First-principles data

We ran DFT-PBEsol on Ga<sub>4</sub>AlBN<sub>4</sub>BiSb (Cm, No. 8) (remark: doubtful: the cell and its end members may not have kept one structure) and found that its formation energy referenced to the Cm phases of Ga<sub>4</sub>AlBN<sub>4</sub>Sb<sub>2</sub> and Ga<sub>4</sub>AlBN<sub>4</sub>Bi<sub>2</sub> is 11.18 meV per atom.